Relaxed structures from a DFT study of Ge on Al's site next to interstitial O in Al2O3 (R-3c)

They can include metastable forms and reference structures, such as a clean host or a free molecule. Learned potentials proposed many of the starting structures, and made any amorphous part.

A periodic cell (Al75GeO115, charge +1), relaxed in DD-r2SCAN (32.2% exact exchange):
191
Lattice="4.7188 10.8976 -4.2966 7.0782 -9.5354 -4.2966 -11.797 -1.3622 -4.2966" pbc="T T T"
O -0.721 -1.486 -11.813
O 1.625 0.121 -11.835
O -0.925 1.369 -11.85
Al -0.006 -0.004 -10.986
Al -0.001 -2.724 -10.501
Al -2.377 1.368 -10.478
Al 2.363 1.365 -10.497
O -1.631 -5.335 -9.662
O -3.8 -4.09 -9.669
O 0.91 -4.082 -9.667
O -1.638 -2.835 -9.667
O 3.079 -2.832 -9.665
O -3.996 -1.256 -9.667
O 5.436 -1.255 -9.668
O 0.722 -1.245 -9.675
O -1.446 0.005 -9.676
O 3.269 0.002 -9.675
O -4.003 1.24 -9.652
O 5.436 1.249 -9.671
O 0.717 1.261 -9.682
O -1.633 2.836 -9.662
O 3.084 2.837 -9.666
O -3.806 4.09 -9.657
O 0.925 4.095 -9.651
O -1.643 5.347 -9.641
Al -4.724 -5.411 -8.81
Al 0.007 -5.445 -8.823
Al -2.36 -1.361 -8.833
Al 2.357 -1.356 -8.839
Al 7.068 -1.365 -8.835
Al -4.721 2.723 -8.83
Al 0.004 2.73 -8.828
Al 4.719 2.724 -8.832
Al -2.363 6.816 -8.822
Al 2.349 -4.074 -8.362
Al 9.443 -0.059 -8.356
Al -4.718 0.001 -8.352
Al -0.001 0.001 -8.362
Al 4.72 0.007 -8.362
Al 2.363 4.088 -8.35
Al -4.72 8.169 -8.354
Al -2.353 -4.078 -8.349
Al -2.361 4.094 -8.344
Al -4.701 -8.113 -8.225
O -0.917 -9.534 -7.522
O -3.069 -8.274 -7.511
O -0.72 -6.699 -7.518
O -3.263 -5.446 -7.529
O 1.443 -5.44 -7.522
O -5.44 -4.174 -7.514
O -0.721 -4.194 -7.517
O 4.011 -4.166 -7.529
O -3.082 -2.612 -7.517
O 1.636 -2.609 -7.523
O 6.358 -2.615 -7.524
O -5.632 -1.355 -7.513
O -0.913 -1.361 -7.525
O 8.521 -1.385 -7.518
O 3.801 -1.347 -7.526
O -3.082 -0.112 -7.524
O 1.634 -0.108 -7.528
O 6.356 -0.114 -7.524
O 8.715 1.427 -7.51
O -5.444 1.472 -7.516
O -0.721 1.473 -7.522
O 3.994 1.473 -7.523
O -3.273 2.725 -7.517
O 1.446 2.725 -7.518
O 6.158 2.716 -7.516
O 8.668 3.935 -7.457
O -5.446 3.973 -7.519
O -0.722 3.975 -7.509
O 3.996 3.975 -7.516
O -7.801 5.546 -7.515
O -3.083 5.561 -7.505
O 1.636 5.554 -7.51
O -5.633 6.808 -7.519
O -0.915 6.811 -7.506
O -3.087 8.064 -7.519
O -5.399 -6.639 -7.418
Al -7.09 -6.813 -6.661
Al -2.346 -6.792 -6.667
Al 2.35 -6.809 -6.687
Al -4.718 -2.713 -6.678
Al -0.002 -2.723 -6.687
Al 4.727 -2.667 -6.683
Al 9.441 -2.729 -6.677
Al -7.074 1.352 -6.683
Al -2.361 1.357 -6.698
Al 2.361 1.361 -6.701
Al 7.068 1.353 -6.676
Al -4.725 5.449 -6.686
Al -0.001 5.447 -6.683
Al 4.722 5.446 -6.684
Al -2.362 9.533 -6.686
Al 2.352 -9.542 -6.208
Al -4.72 -5.43 -6.171
Al 0.005 -5.444 -6.202
Al 4.643 -5.312 -6.216
Al -7.076 -1.366 -6.204
Al -2.362 -1.365 -6.211
Al 2.358 -1.364 -6.218
Al 7.086 -1.36 -6.207
Al -9.397 2.747 -6.194
Al -4.728 2.723 -6.212
Al 0.003 2.718 -6.216
Al 4.721 2.723 -6.21
Al -2.363 6.808 -6.201
Al 2.359 6.798 -6.211
Al 7.078 6.807 -6.203
O 5.529 -7.331 -5.818
O 3.065 -8.074 -5.353
O 0.91 -6.812 -5.37
O -1.633 -5.554 -5.368
O 7.792 -5.601 -5.384
O 3.047 -5.544 -5.386
O -8.712 -3.979 -5.372
O -3.992 -3.969 -5.362
O 0.72 -3.973 -5.369
O 5.45 -3.886 -5.383
O -6.164 -2.722 -5.363
O -1.446 -2.722 -5.371
O 3.27 -2.716 -5.373
O -8.718 -1.474 -5.373
O -3.996 -1.469 -5.368
O 0.726 -1.481 -5.382
O 5.445 -1.44 -5.379
O -6.362 0.111 -5.369
O -1.64 0.108 -5.383
O 3.09 0.104 -5.378
O -8.533 1.362 -5.373
O -3.81 1.359 -5.377
O 0.925 1.352 -5.383
O 5.632 1.365 -5.37
O -6.362 2.613 -5.371
O -1.634 2.615 -5.368
O 3.082 2.608 -5.369
O -4.012 4.205 -5.383
O 5.44 4.193 -5.368
O -1.444 5.433 -5.35
O 3.276 5.444 -5.372
O 0.721 6.688 -5.366
O 5.444 6.692 -5.369
O 3.082 8.245 -5.365
O 0.908 9.521 -5.374
O 0.721 4.181 -5.349
O 5.51 -6.265 -4.9
Al 0.008 -0.025 -4.576
Al -2.396 4.077 -4.566
Al 2.377 4.093 -4.559
Al 4.664 -8.306 -4.492
Al -2.356 -4.083 -4.532
Al 2.35 -4.077 -4.528
Al -9.423 -0.006 -4.532
Al -4.725 -0.004 -4.536
Al 4.732 0.006 -4.534
Al 4.722 8.153 -4.529
Al -4.721 -2.726 -4.054
Al -0.001 -2.737 -4.062
Al 4.719 -2.709 -4.057
Al 2.385 1.312 -4.096
Al -7.076 1.366 -4.055
Al -2.389 1.367 -4.088
Al 4.723 5.442 -4.059
Al 0.011 5.46 -4.065
Al 2.352 -6.815 -4.047
O -0.675 1.216 -3.316
O -3.119 2.875 -3.273
O 1.637 -5.338 -3.22
O -0.914 -4.093 -3.224
O 3.814 -4.094 -3.23
O -3.084 -2.842 -3.221
O 1.638 -2.838 -3.222
O -5.441 -1.25 -3.222
O -0.724 -1.264 -3.228
O 4.001 -1.249 -3.222
O -3.263 0.009 -3.215
O 1.452 -0.017 -3.227
O 3.995 1.249 -3.225
O -5.441 1.25 -3.223
O 1.653 2.801 -3.233
O -0.894 4.058 -3.167
O 3.795 4.075 -3.223
O 1.636 5.313 -3.21
Ge 0.056 2.663 -2.452
Al -2.368 -1.381 -2.386
Al 2.373 -1.374 -2.387
Al 0.002 -0.078 -1.916
O 0.921 -1.384 -1.071
O -1.629 -0.2 -1.064
O 0.713 1.469 -1.105

A periodic cell (Al75GeO115, charge -1), relaxed in DD-r2SCAN (32.2% exact exchange):
191
Lattice="4.7188 10.8976 -4.2966 7.0782 -9.5354 -4.2966 -11.797 -1.3622 -4.2966" pbc="T T T"
O -0.721 -1.481 -11.818
O 1.626 0.114 -11.814
O -0.907 1.364 -11.815
Al -0.016 -0.008 -10.912
Al 0.003 -2.723 -10.507
Al -2.358 1.365 -10.504
Al 2.349 1.352 -10.505
O -3.8 -4.071 -9.653
O 0.924 -4.091 -9.669
O 3.107 -2.866 -9.691
O -1.632 -2.825 -9.655
O 0.732 -1.284 -9.703
O 5.46 -1.266 -9.679
O -4.003 -1.245 -9.655
O -1.469 -0.012 -9.711
O 3.314 -0.024 -9.725
O 5.447 1.245 -9.667
O -4.007 1.254 -9.66
O 3.079 2.824 -9.664
O -1.662 2.884 -9.722
O -3.823 4.099 -9.674
O 0.907 4.086 -9.667
O -1.647 5.359 -9.679
O -1.62 -5.309 -9.642
O 0.735 1.248 -9.621
Al 2.375 -1.406 -8.94
Al -4.715 -5.447 -8.826
Al 0.014 -5.44 -8.818
Al 7.086 -1.37 -8.828
Al -2.331 -1.327 -8.841
Al -4.729 2.731 -8.836
Al -0.052 2.741 -8.827
Al 4.718 2.711 -8.83
Al -2.368 6.814 -8.839
Al -4.733 -8.161 -8.41
Al 2.378 -4.113 -8.354
Al -4.727 -0.004 -8.352
Al 4.729 -0.031 -8.371
Al -2.361 4.094 -8.368
Al 2.343 4.074 -8.351
Al -4.731 8.181 -8.357
Al -2.359 -4.072 -8.347
Al 9.436 0.008 -8.34
Al 0.084 0.103 -8.121
O 1.862 -0.242 -7.715
O -0.96 1.558 -7.734
O -0.915 -9.536 -7.521
O -3.093 -8.286 -7.522
O -5.442 -6.683 -7.521
O -0.725 -6.696 -7.504
O 1.444 -5.457 -7.513
O -3.267 -5.434 -7.504
O -5.444 -4.186 -7.524
O -0.721 -4.195 -7.512
O 4.02 -4.222 -7.524
O 1.652 -2.664 -7.517
O -3.073 -2.604 -7.511
O 6.384 -2.626 -7.513
O -5.644 -1.362 -7.518
O 3.887 -1.425 -7.533
O -0.886 -1.339 -7.49
O 8.526 -1.347 -7.507
O -3.094 -0.116 -7.499
O 6.358 -0.114 -7.515
O -5.448 1.472 -7.515
O 4.003 1.455 -7.531
O 8.693 1.479 -7.52
O 1.436 2.722 -7.509
O 6.152 2.722 -7.517
O -3.321 2.757 -7.526
O -5.445 3.989 -7.522
O -0.732 3.996 -7.527
O 3.982 3.962 -7.511
O 8.696 3.975 -7.518
O -7.798 5.57 -7.513
O -3.081 5.56 -7.53
O 1.638 5.557 -7.521
O -5.624 6.804 -7.534
O -0.91 6.805 -7.522
O -3.083 8.056 -7.537
Al 2.354 1.278 -6.781
Al -7.082 -6.809 -6.699
Al -2.373 -6.817 -6.68
Al 2.357 -6.815 -6.673
Al 4.757 -2.761 -6.687
Al -4.723 -2.721 -6.685
Al 0.011 -2.744 -6.69
Al 9.442 -2.699 -6.675
Al -7.077 1.386 -6.666
Al -2.406 1.408 -6.721
Al 7.071 1.367 -6.68
Al -4.713 5.447 -6.693
Al 0.004 5.423 -6.683
Al 4.715 5.439 -6.681
Al -2.364 9.53 -6.697
Al 2.421 -1.399 -6.287
O 0.593 0.8 -6.321
Al 2.354 -9.546 -6.204
Al -4.727 -5.451 -6.21
Al -0.007 -5.458 -6.198
Al 4.745 -5.482 -6.201
Al -7.081 -1.358 -6.209
Al -2.368 -1.377 -6.211
Al 7.08 -1.353 -6.198
Al -4.73 2.732 -6.208
Al 4.685 2.717 -6.202
Al -2.334 6.797 -6.223
Al 2.356 6.803 -6.206
Al 7.071 6.812 -6.212
Al 0.054 2.64 -6.097
Al -9.424 2.77 -6.121
O 3.078 -8.069 -5.374
O 0.908 -6.817 -5.364
O -1.64 -5.566 -5.364
O 3.081 -5.563 -5.374
O -8.721 -3.97 -5.383
O -4 -3.977 -5.372
O 0.72 -3.985 -5.367
O 5.451 -3.979 -5.379
O -6.171 -2.723 -5.377
O -1.442 -2.73 -5.371
O 3.283 -2.736 -5.378
O -8.725 -1.465 -5.383
O -4 -1.479 -5.371
O 0.757 -1.507 -5.354
O 5.439 -1.468 -5.364
O -6.357 0.109 -5.371
O 3.015 0.124 -5.386
O -3.818 1.35 -5.372
O 5.607 1.361 -5.369
O -6.344 2.622 -5.355
O -1.668 2.588 -5.388
O 3.024 2.597 -5.358
O -3.992 4.189 -5.37
O 0.75 4.227 -5.364
O 5.434 4.191 -5.379
O -1.439 5.44 -5.369
O 3.281 5.453 -5.368
O 0.726 6.707 -5.373
O 5.438 6.705 -5.374
O 3.076 8.268 -5.372
O 0.902 9.523 -5.371
O 5.617 -6.801 -5.332
O 7.809 -5.531 -5.337
O -1.651 0.09 -5.321
O -8.491 1.383 -5.322
Ge 0.084 0.108 -4.706
Al 4.722 -8.173 -4.528
Al -2.363 -4.094 -4.533
Al 2.362 -4.093 -4.54
Al -9.448 0.01 -4.532
Al -4.737 -0.014 -4.533
Al 4.685 0.002 -4.543
O 0.626 1.858 -4.476
Al -2.348 4.07 -4.542
Al 2.385 4.119 -4.483
Al 4.71 8.181 -4.531
Al 2.355 -6.818 -4.056
Al -4.722 -2.734 -4.059
Al 4.718 -2.721 -4.067
Al 0.023 5.446 -4.062
Al 4.732 5.472 -4.058
Al -0.007 -2.735 -4.046
Al -2.412 1.344 -4.025
Al -7.083 1.364 -4.045
Al 2.367 1.46 -3.969
O 1.629 -5.342 -3.226
O -0.916 -4.099 -3.224
O 3.801 -4.083 -3.233
O -3.085 -2.842 -3.227
O 1.634 -2.843 -3.223
O -5.458 -1.264 -3.232
O -0.726 -1.278 -3.218
O 3.98 -1.244 -3.235
O -3.318 -0.031 -3.221
O 1.433 -0.015 -3.243
O -5.45 1.249 -3.217
O 4 1.262 -3.211
O -3.102 2.836 -3.226
O -0.887 4.052 -3.242
O 3.868 4.133 -3.21
O 1.653 5.384 -3.212
O -0.95 1.169 -3.014
O 1.828 2.958 -3.043
Al 0.072 2.632 -2.579
Al -2.372 -1.373 -2.378
Al 2.348 -1.372 -2.386
Al -0.056 -0.019 -1.904
O 0.906 -1.361 -1.079
O 0.735 1.47 -1.12
O -1.662 -0.155 -1.025

A periodic cell (Al75GeO115, charge -3), relaxed in DD-r2SCAN (32.2% exact exchange):
191
Lattice="4.7188 10.8976 -4.2966 7.0782 -9.5354 -4.2966 -11.797 -1.3622 -4.2966" pbc="T T T"
O -0.717 -1.477 -11.817
O -0.92 1.361 -11.78
O 1.658 0.079 -11.749
Al -0.015 -0.005 -10.887
Al 0 -2.719 -10.508
Al -2.353 1.367 -10.498
Al 2.342 1.35 -10.486
O 0.915 -4.094 -9.67
O 3.094 -2.852 -9.706
O -1.633 -2.827 -9.656
O 0.732 -1.295 -9.701
O 5.459 -1.255 -9.683
O -4.004 -1.249 -9.666
O -1.486 -0.016 -9.718
O 3.32 -0.021 -9.707
O -4.008 1.25 -9.659
O 5.45 1.248 -9.669
O 3.082 2.824 -9.653
O -1.664 2.889 -9.714
O -3.821 4.103 -9.669
O 0.91 4.087 -9.655
O -1.644 5.362 -9.676
O -1.614 -5.306 -9.641
O -3.8 -4.066 -9.647
O 0.735 1.243 -9.588
O -3.879 -6.834 -9.472
Al 2.365 -1.404 -8.929
Al -4.71 -5.44 -8.795
Al 0.007 -5.446 -8.818
Al -2.329 -1.323 -8.842
Al 7.083 -1.348 -8.827
Al -4.722 2.73 -8.839
Al -0.054 2.743 -8.822
Al 4.719 2.71 -8.832
Al -2.361 6.816 -8.846
Al -4.726 -8.185 -8.485
Al 2.336 -4.1 -8.354
Al -4.729 -0.003 -8.359
Al 4.719 -0.031 -8.364
Al -2.363 4.094 -8.368
Al -4.731 8.176 -8.351
Al -2.354 -4.069 -8.339
Al 9.444 0.005 -8.346
Al 2.346 4.079 -8.35
Al 0.095 0.129 -8.029
O 1.87 -0.239 -7.701
O -0.977 1.57 -7.739
O -0.902 -9.538 -7.507
O -3.084 -8.308 -7.481
O -5.432 -6.675 -7.499
O -0.732 -6.696 -7.501
O 1.433 -5.466 -7.517
O -5.445 -4.179 -7.518
O -0.716 -4.19 -7.508
O 3.911 -4.178 -7.515
O 1.63 -2.651 -7.526
O -3.073 -2.6 -7.513
O 6.378 -2.579 -7.522
O -5.627 -1.371 -7.523
O 3.881 -1.421 -7.527
O -0.894 -1.339 -7.504
O 8.53 -1.349 -7.505
O -3.113 -0.119 -7.525
O 6.356 -0.099 -7.522
O -5.448 1.474 -7.52
O 4.003 1.453 -7.535
O 8.687 1.468 -7.525
O 1.438 2.736 -7.507
O 6.151 2.719 -7.52
O -3.316 2.752 -7.521
O -5.424 3.999 -7.53
O -0.733 4.002 -7.536
O 3.99 3.965 -7.518
O 8.657 3.963 -7.47
O -7.797 5.577 -7.513
O -3.085 5.567 -7.542
O 1.634 5.56 -7.517
O -5.623 6.794 -7.534
O -0.908 6.817 -7.538
O -3.077 8.057 -7.534
O -3.253 -5.392 -7.447
Al 2.346 1.287 -6.765
Al -7.071 -6.82 -6.707
Al -2.384 -6.821 -6.682
Al 2.371 -6.812 -6.673
Al 4.739 -2.77 -6.699
Al -4.716 -2.723 -6.684
Al 0.008 -2.725 -6.67
Al 9.442 -2.713 -6.669
Al -7.09 1.395 -6.677
Al -2.403 1.379 -6.709
Al 7.076 1.366 -6.681
Al -0.009 5.427 -6.687
Al 4.718 5.439 -6.687
Al -4.707 5.453 -6.692
Al -2.363 9.535 -6.688
Al 2.386 -1.397 -6.26
O 0.584 0.807 -6.317
Al 2.357 -9.544 -6.207
Al -4.723 -5.453 -6.201
Al -0.01 -5.46 -6.199
Al 4.769 -5.488 -6.202
Al -7.073 -1.359 -6.209
Al -2.37 -1.366 -6.215
Al 7.079 -1.355 -6.202
Al -4.734 2.735 -6.217
Al 4.699 2.716 -6.215
Al -2.345 6.821 -6.243
Al 2.359 6.806 -6.208
Al 7.081 6.813 -6.218
Al 0.061 2.626 -6.093
Al -9.441 2.748 -6.094
O 3.067 -8.075 -5.365
O 0.905 -6.82 -5.365
O -1.636 -5.57 -5.354
O 3.071 -5.564 -5.377
O -8.709 -3.976 -5.384
O -4.001 -3.973 -5.362
O 0.72 -4.001 -5.365
O 5.449 -3.964 -5.369
O -6.167 -2.722 -5.381
O -1.454 -2.737 -5.38
O 3.279 -2.728 -5.367
O -8.698 -1.478 -5.358
O -4.008 -1.481 -5.373
O 0.743 -1.522 -5.367
O 5.442 -1.465 -5.366
O -6.35 0.107 -5.372
O -1.705 0.1 -5.407
O 3.031 0.122 -5.376
O -3.844 1.361 -5.375
O 5.617 1.357 -5.375
O -1.662 2.609 -5.372
O 3.064 2.593 -5.4
O -4.006 4.198 -5.379
O 0.746 4.246 -5.355
O 5.451 4.196 -5.395
O -1.458 5.482 -5.437
O 3.288 5.455 -5.372
O 0.726 6.725 -5.372
O 5.443 6.708 -5.376
O 0.903 9.526 -5.375
O -8.474 1.371 -5.299
O -6.34 2.622 -5.349
O 3.066 8.256 -5.346
O 5.51 -6.771 -5.209
Al 0.032 0.107 -4.682
Al -2.374 4.13 -4.555
Al 4.713 -8.182 -4.502
Al -2.358 -4.091 -4.53
Al 2.364 -4.095 -4.545
Al -9.44 -0.013 -4.494
Al -4.743 -0.015 -4.534
Al 4.705 -0.007 -4.54
O 0.712 1.892 -4.52
Al 2.429 4.102 -4.482
Al 4.71 8.184 -4.53
Al 2.356 -6.817 -4.058
Al -4.717 -2.729 -4.062
Al 0.009 -2.727 -4.054
Al 4.719 -2.726 -4.072
Al -2.426 1.317 -4.075
Al 0.019 5.496 -4.081
Al 4.758 5.495 -4.066
Al -7.082 1.363 -4.044
Al 2.406 1.403 -3.991
O -1.074 4.332 -3.313
O 1.631 -5.343 -3.227
O -0.915 -4.112 -3.229
O 3.809 -4.093 -3.234
O 1.652 -2.853 -3.223
O -3.086 -2.843 -3.222
O -0.719 -1.383 -3.163
O -5.465 -1.266 -3.233
O 3.993 -1.253 -3.23
O -3.339 -0.041 -3.231
O 1.46 -0.016 -3.214
O -0.948 0.93 -3.197
O 4.047 1.236 -3.22
O -5.452 1.252 -3.213
O -3.085 2.82 -3.223
O 3.95 4.187 -3.209
O 1.646 5.362 -3.201
O 2.088 2.924 -3.093
Ge 0.092 2.61 -2.847
Al -2.349 -1.368 -2.387
Al 2.353 -1.365 -2.385
Al -0.024 -0.036 -1.91
O 0.927 -1.389 -1.066
O -1.663 -0.15 -1.035
O 0.744 1.323 -0.948

A periodic cell (Al75GeO115, charge +1), relaxed in r2SCAN:
191
Lattice="4.7594 10.9914 -4.332 7.1392 -9.6175 -4.332 -11.8986 -1.3739 -4.332" pbc="T T T"
O -0.727 -1.499 -11.91
O 1.639 0.122 -11.932
O -0.933 1.379 -11.945
Al -0.006 -0.004 -11.077
Al -0.001 -2.747 -10.585
Al -2.398 1.38 -10.561
Al 2.384 1.377 -10.581
O 0.728 -1.256 -9.754
O -1.459 0.005 -9.755
O 3.297 0.002 -9.754
O 0.723 1.271 -9.76
O 5.483 1.26 -9.75
O -1.644 -5.38 -9.741
O -3.832 -4.124 -9.749
O 0.918 -4.117 -9.746
O -1.652 -2.859 -9.747
O 3.106 -2.856 -9.744
O -4.031 -1.267 -9.747
O 5.483 -1.265 -9.748
O -4.038 1.25 -9.73
O -1.648 2.861 -9.74
O 3.11 2.862 -9.745
O -3.839 4.126 -9.735
O 0.933 4.131 -9.731
O -1.657 5.393 -9.72
Al -4.764 -5.456 -8.885
Al 0.008 -5.492 -8.897
Al -2.38 -1.373 -8.908
Al 2.377 -1.368 -8.913
Al 7.129 -1.376 -8.91
Al -4.762 2.746 -8.905
Al 4.76 2.748 -8.907
Al 0.004 2.753 -8.903
Al -2.384 6.875 -8.897
Al -2.372 -4.112 -8.415
Al 2.37 -4.109 -8.428
Al 9.525 -0.058 -8.422
Al -4.759 0.001 -8.419
Al -0.001 0 -8.429
Al 4.76 0.007 -8.429
Al -2.381 4.13 -8.409
Al 2.383 4.123 -8.417
Al -4.761 8.239 -8.421
Al -4.739 -8.187 -8.292
O -0.924 -9.616 -7.584
O -3.095 -8.346 -7.57
O -0.726 -6.756 -7.579
O -3.291 -5.492 -7.59
O 1.455 -5.487 -7.584
O -5.487 -4.21 -7.576
O -0.727 -4.23 -7.579
O 4.045 -4.204 -7.589
O -3.108 -2.634 -7.579
O 1.65 -2.632 -7.584
O 6.413 -2.636 -7.587
O -5.681 -1.367 -7.575
O -0.921 -1.373 -7.587
O 3.834 -1.36 -7.588
O 8.594 -1.395 -7.58
O -3.108 -0.114 -7.587
O 1.648 -0.109 -7.589
O 6.411 -0.115 -7.587
O 8.79 1.441 -7.572
O -5.491 1.485 -7.578
O -0.728 1.486 -7.584
O 4.028 1.485 -7.585
O -3.301 2.748 -7.579
O 1.458 2.749 -7.58
O 6.21 2.739 -7.578
O -5.493 4.007 -7.581
O -0.728 4.009 -7.571
O 4.03 4.009 -7.578
O -7.868 5.594 -7.577
O -3.11 5.61 -7.567
O 1.65 5.602 -7.572
O -5.682 6.867 -7.581
O -0.923 6.87 -7.568
O -3.113 8.134 -7.581
O -5.447 -6.697 -7.479
O 8.74 3.969 -7.515
Al -2.381 1.368 -6.757
Al 2.381 1.373 -6.758
Al -7.152 -6.872 -6.716
Al -2.366 -6.85 -6.724
Al 2.37 -6.867 -6.745
Al 9.523 -2.751 -6.734
Al -4.758 -2.737 -6.736
Al -0.002 -2.747 -6.744
Al 4.768 -2.692 -6.74
Al -7.134 1.363 -6.74
Al 7.129 1.365 -6.734
Al -4.766 5.496 -6.743
Al -0.002 5.494 -6.741
Al 4.763 5.493 -6.741
Al -2.383 9.616 -6.743
Al 2.372 -9.623 -6.257
Al 0.005 -5.491 -6.251
Al 4.687 -5.365 -6.262
Al -7.137 -1.378 -6.254
Al -2.383 -1.377 -6.261
Al 2.379 -1.377 -6.267
Al 7.147 -1.371 -6.256
Al -4.769 2.746 -6.262
Al 0.002 2.741 -6.264
Al 4.762 2.746 -6.259
Al 2.379 6.857 -6.26
Al 7.139 6.866 -6.252
Al -4.761 -5.477 -6.219
Al -9.475 2.772 -6.243
Al -2.384 6.867 -6.25
O 5.565 -7.397 -5.886
O 3.091 -8.144 -5.396
O 0.919 -6.871 -5.415
O -1.647 -5.602 -5.413
O 3.076 -5.594 -5.43
O 7.867 -5.643 -5.423
O -8.787 -4.013 -5.416
O -4.027 -4.004 -5.406
O 0.726 -4.007 -5.413
O 5.497 -3.92 -5.427
O -6.217 -2.746 -5.407
O -1.458 -2.746 -5.415
O 3.298 -2.739 -5.416
O -8.793 -1.487 -5.418
O -4.03 -1.483 -5.412
O 0.733 -1.494 -5.426
O 5.492 -1.453 -5.423
O -6.417 0.112 -5.414
O -1.655 0.109 -5.428
O 3.116 0.104 -5.422
O -8.605 1.373 -5.417
O -3.844 1.369 -5.424
O 0.932 1.364 -5.427
O 5.68 1.376 -5.414
O -6.417 2.636 -5.415
O -1.649 2.638 -5.413
O 3.109 2.63 -5.414
O -4.047 4.243 -5.43
O 0.727 4.218 -5.393
O 5.487 4.229 -5.413
O -1.457 5.481 -5.395
O 3.305 5.491 -5.417
O 0.727 6.747 -5.411
O 5.49 6.75 -5.414
O 3.109 8.317 -5.409
O 0.916 9.603 -5.419
O 5.564 -6.315 -4.921
Al -2.376 -4.118 -4.572
Al 2.371 -4.114 -4.567
Al -9.502 -0.006 -4.569
Al -4.767 -0.004 -4.575
Al 0.007 -0.027 -4.617
Al 4.773 0.006 -4.574
Al -2.418 4.112 -4.607
Al 2.398 4.129 -4.6
Al 4.762 8.223 -4.568
Al 4.706 -8.374 -4.53
Al 2.372 -6.875 -4.078
Al -0.001 -2.761 -4.093
Al -4.762 -2.749 -4.086
Al 4.759 -2.733 -4.089
Al 2.407 1.322 -4.129
Al -7.136 1.378 -4.086
Al -2.414 1.379 -4.124
Al 0.012 5.51 -4.098
Al 4.764 5.49 -4.091
O -0.922 -4.128 -3.25
O 3.847 -4.13 -3.256
O -0.73 -1.275 -3.254
O 1.464 -0.017 -3.253
O -0.686 1.22 -3.344
O 4.029 1.259 -3.252
O 1.675 2.826 -3.26
O -3.152 2.9 -3.308
O 1.651 -5.384 -3.247
O -3.111 -2.866 -3.247
O 1.653 -2.863 -3.249
O -5.488 -1.261 -3.249
O 4.035 -1.26 -3.248
O -3.292 0.009 -3.242
O -5.488 1.261 -3.249
O -0.905 4.102 -3.195
O 3.829 4.11 -3.25
O 1.651 5.36 -3.238
Ge 0.058 2.689 -2.475
Al -2.389 -1.392 -2.408
Al 2.394 -1.386 -2.409
Al 0.001 -0.079 -1.93
O 0.928 -1.396 -1.08
O -1.644 -0.2 -1.073
O 0.717 1.479 -1.107
